| crystal | case | method | remark | result |
|---|---|---|---|---|
| amorphous As2Se3 | one CH4 molecule | transition-state theory on rev-vdW-DF2 on r2SCAN+rVV10 geometries | not checked against measurements; a learned potential made the glass; uncertain by an order of magnitude or more; a real film may be far more permeable; in some cells one of the path's saddles is unconfirmed, so the barrier may be too low, or a lower path may be missing | log10 of the permeation coefficient in mol/(m·s·Pa) (low-pressure limit, 25 °C, median of 5 cells) -30.8; log10 of the permeation coefficient in mol/(m·s·Pa) (low-pressure limit, 200 °C, median of 5 cells) -24.8; log10 of the permeation coefficient in mol/(m·s·Pa) (low-pressure limit, 400 °C, median of 5 cells) -21.7 |
| amorphous SiO2 of ordinary density, built by bond switching | one HF molecule | transition-state theory on r2SCAN on r2SCAN+rVV10 geometries | not checked against measurements; the glass is a bond-switching model; may hold only below about 10^3 Pa; uncertain by an order of magnitude or more; a real film may be far more permeable | log10 of the permeation coefficient in mol/(m·s·Pa) (low-pressure limit, 25 °C, median of 5 cells) -17.1 |
| a-Al2SiO5 | one H2O molecule, at one cell's bottleneck, in a ring of 5 Al, 3 Si and 8 O atoms, centred 1.45 Å from the nearest atom of the undisturbed glass, closest contact H to O 1.65 Å | transition-state theory on r2SCAN+rVV10 | not checked against measurements; a learned potential made the glass; bonds of the glass change; may hold only below about 10^-7 Pa; for the intact gas, which may also react with the glass; one of the path's saddles is unconfirmed, so the barrier may be too low; a lower path may be missing; uncertain by an order of magnitude or more; a real film may be far more permeable | log10(P in mol/m/s/Pa) for the given cell, dilute-gas regime, 25 °C -31.2 |